DFT results

Sc3HfNi8 (R3m) by r2SCAN meta-GGA → resistivity times mean free path along worst axis 18.6 ×10⁻¹⁶ Ω m²
Fe3Ni6Ge (P21/m) by r2SCAN meta-GGA → resistivity times mean free path along worst axis 20.2 ×10⁻¹⁶ Ω m², spin polarisation of current 76 %
Ag2ZrTi2S6 (P-31m) by r2SCAN meta-GGA → resistivity times mean free path along worst axis 982 ×10⁻¹⁶ Ω m²
lanthanum yttrium zirconium oxide (La₂YZrO) (P4/mmm) by r2SCAN+rVV10 → resistivity times mean free path along worst axis 22.0 ×10⁻¹⁶ Ω m²
NdNi2As2 (I4/mmm) by r2SCAN meta-GGA → resistivity times mean free path along worst axis 17.2 ×10⁻¹⁶ Ω m²
thallium uranium selenide (Tl₃USe₃) (P2₁/m) by r2SCAN+rVV10 → resistivity times mean free path along worst axis 175 ×10⁻¹⁶ Ω m², spin polarisation of current 18 %
Fe-Co-Rh compound Fe₂CoRh (P4/mmm) by r2SCAN meta-GGA → resistivity times mean free path along worst axis 8.90 ×10⁻¹⁶ Ω m², spin polarisation of current 64 %
YNi4ZnAl2 (R-3m) by r2SCAN meta-GGA → resistivity times mean free path along worst axis 20.9 ×10⁻¹⁶ Ω m²
Ir2HfAl (P4/mmm) by r2SCAN meta-GGA → resistivity times mean free path along worst axis 86.7 ×10⁻¹⁶ Ω m²
Y-Sc-Mg-Au compound YSc₂MgAu₄ (R3̄m) by r2SCAN meta-GGA → resistivity times mean free path along worst axis 20.4 ×10⁻¹⁶ Ω m²
La-Mg-Ga compound La₂Mg₆Ga₃ (P6̄2m) by r2SCAN meta-GGA → resistivity times mean free path along worst axis 30.8 ×10⁻¹⁶ Ω m²
Pd-Pt-Au compound PdPtAu (P3m1) by r2SCAN meta-GGA → resistivity times mean free path along worst axis 9.57 ×10⁻¹⁶ Ω m², spin polarisation of current 0.0 %
Ti11Au4Zn9 (Cmmm) by r2SCAN meta-GGA → resistivity times mean free path along worst axis 75.8 ×10⁻¹⁶ Ω m², spin polarisation of current 19 %
ScPtZn2 (Pmmn) by r2SCAN meta-GGA → resistivity times mean free path along worst axis 16.2 ×10⁻¹⁶ Ω m²
Y-Pd-Sn compound Y₂PdSn₆ (Cmmm) by r2SCAN meta-GGA → resistivity times mean free path along worst axis 40.5 ×10⁻¹⁶ Ω m²
Sr-Zn-Sn compound Sr₂Zn₃Sn₅ (Ibam) by r2SCAN meta-GGA → resistivity times mean free path along worst axis 76.4 ×10⁻¹⁶ Ω m²
Ba-Sn compound Ba₅Sn₄ (C2/m) by r2SCAN meta-GGA → resistivity times mean free path along worst axis 293 ×10⁻¹⁶ Ω m²
barium gold silicide (Ba₂AuSi₂) (C2/m) by r2SCAN meta-GGA → resistivity times mean free path along worst axis 101 ×10⁻¹⁶ Ω m²
Mg-Nb-Pd compound Mg₃NbPd₁₂ (P4/mmm) by r2SCAN meta-GGA → resistivity times mean free path along worst axis 18.0 ×10⁻¹⁶ Ω m²
La-Co-Ni compound La₂Co₅Ni₅ (Pmmm) by r2SCAN meta-GGA → resistivity times mean free path along worst axis 18.6 ×10⁻¹⁶ Ω m², spin polarisation of current 45 %
B₃C₄Tm₄ (P1̄) by r2SCAN meta-GGA → resistivity times mean free path along worst axis 88.4 ×10⁻¹⁶ Ω m²
europium rhodium aluminum silicide (EuRhAl₄Si₂) (P4/mmm) by r2SCAN meta-GGA → resistivity times mean free path along worst axis 31.2 ×10⁻¹⁶ Ω m²
Nb-Rh compound NbRh₅ (Cmmm) by r2SCAN meta-GGA → resistivity times mean free path along worst axis 12.1 ×10⁻¹⁶ Ω m²
La-Ni-Cu-Zn compound LaNiCuZn (R3m) by r2SCAN meta-GGA → resistivity times mean free path along worst axis 19.4 ×10⁻¹⁶ Ω m²